Computed values

Eu1 K1 Na1 Nb1 O5 [P4/nmm] / GAM / net magnetization: 0.67 μ_B/atom
Cu10 Mo1 V1 [C2/m] / LDA / net magnetization: 0.15 μ_B/atom
ordered MnAs0.5Sb0.5(11-20) surface [P-6m2], 3.7 Å film / v2-sregTM / net magnetization: 1.73 μ_B/atom
Fe1 Mn2 Ni2 Pd1(110) surface [P4mm], 7.7 Å film / HSE06 / net magnetization: 2.28 μ_B/atom
Fe1 Ga5 Ru4 [P4/mmm] / HSE03 / net magnetization: 0.28 μ_B/atom
Br4 Cl2 Re1 Tl2(110) surface [C2/m], 5.7 Å film / HISS (remark: not the ground state) / net magnetization: 0.33 μ_B/atom
LaNi9In2 [P4/mbm], (100) surface, 8.2 Å film / optPBE-vdW / net magnetization: 0.20 μ_B/atom
MgCe2Cu2 [P4/mbm] / LDA (VWN) / net magnetization: 0.07 μ_B/atom
Nb2Co3Zn2 [R-3m] / r²SCAN+rVV10 / net magnetization: 0.16 μ_B/atom
Fe4 Mn1(010) surface [Fmmm], 3.9 Å film / AM05 (remark: doubtful) / net magnetization: 1.78 μ_B/atom
Ag1 Co1 Cu2(11-20) surface [R3m], 6.5 Å film / HSE06 / net magnetization: 0.50 μ_B/atom
Np1 O1 [Fm-3m] / LDA / net magnetization: 1.59 μ_B/atom